We ran DFT (PBEsol) on Mg3AsP (P-3m1) (2 + 2 superlattice) and found that its elastic constant C33 is 98.67 GPa, its elastic constant C44 is 30.29 GPa, its Poisson's ratio (Hill average) is 0.302, its longitudinal speed of sound in a polycrystal is 5.739 km/s, its transverse speed of sound in a polycrystal is 3.059 km/s and its elastic Debye temperature is 374.2 K.
When AlInB2Sb4 (P-4m2) (1 + 1 superlattice) is calculated with PBE+D3(BJ), the elastic constant C33 is 119.1 GPa, the elastic constant C44 is 43.56 GPa, the Poisson's ratio (Hill average) is 0.280, the Vickers hardness (empirical estimate) is 5.221 GPa, the longitudinal speed of sound in a polycrystal is 4.545 km/s and the transverse speed of sound in a polycrystal is 2.512 km/s.
When MgCdO2 (P-4m2) is calculated with WC, the elastic constant C33 is 124.1 GPa, the elastic constant C44 is 45.56 GPa, the highest zone-centre vibration of the computed cell is 501.3 cm⁻¹, the Poisson's ratio (Hill average) is 0.388, the longitudinal speed of sound in a polycrystal is 5.367 km/s and the transverse speed of sound in a polycrystal is 2.299 km/s.
When ZrTiSe4 (P-3m1) is calculated with DFT-LDA, the elastic constant C33 is 52.38 GPa, the elastic constant C44 is 16.32 GPa and the Poisson's ratio (Hill average) is 0.222.
When Ti4P2IBr (P-6m2) (1 + 1 superlattice) is calculated with DFT (PBE), the elastic constant C33 is 170.2 GPa, the elastic constant C44 is 68.37 GPa, the Poisson's ratio (Hill average) is 0.235, the longitudinal speed of sound in a polycrystal is 5.455 km/s, the transverse speed of sound in a polycrystal is 3.212 km/s and the elastic Debye temperature is 402.2 K.
We ran DFT (PBE) on CsSnICl2 (P4/mmm) and found that its elastic constant C33 is 40.79 GPa, its elastic constant C44 is 4.07 GPa and its highest zone-centre vibration of the computed cell is 71.30 cm⁻¹.
We ran DFT (PBEsol) on NaAgTe (P4/nmm) and found that its elastic constant C33 is 49.53 GPa, its elastic constant C44 is 11.24 GPa and its highest zone-centre vibration of the computed cell is 146.2 cm⁻¹.
We ran PBE+D3(BJ) on Mo2S2TeSe (R3m) (1 + 1 superlattice) and found that its elastic constant C33 is 64.25 GPa, its elastic constant C44 is 22.87 GPa and its Poisson's ratio (Hill average) is 0.216.
When ZrTiSe2S2 (P-3m1) (2 + 2 superlattice) is calculated with PBE+D3(BJ), the elastic constant C33 is 49.92 GPa, the elastic constant C44 is 16.18 GPa and the Poisson's ratio (Hill average) is 0.202.
When MgCdZn2O4 (P-4m2) (1 + 1 superlattice) is calculated with DFT-LDA, the elastic constant C33 is 162.3 GPa, the elastic constant C44 is 46.46 GPa, the Poisson's ratio (Hill average) is 0.394, the longitudinal speed of sound in a polycrystal is 5.769 km/s, the transverse speed of sound in a polycrystal is 2.409 km/s and the elastic Debye temperature is 350.6 K.
We ran DFT (PBEsol) on ZrHfCN (P4/mmm) and found that its elastic constant C33 is 563.8 GPa, its elastic constant C44 is 176.0 GPa, its highest zone-centre vibration of the computed cell is 545.5 cm⁻¹, its Poisson's ratio (Hill average) is 0.200, its longitudinal speed of sound in a polycrystal is 7.156 km/s and its transverse speed of sound in a polycrystal is 4.383 km/s.
When CuAu-ordered GaP0.5As0.5 (P-4m2) is calculated with DFT (PBEsol), the elastic constant C33 is 121.5 GPa, the elastic constant C44 is 60.49 GPa, the Poisson's ratio (Hill average) is 0.242, the Vickers hardness (empirical estimate) is 7.242 GPa, the longitudinal speed of sound in a polycrystal is 5.433 km/s and the transverse speed of sound in a polycrystal is 3.170 km/s.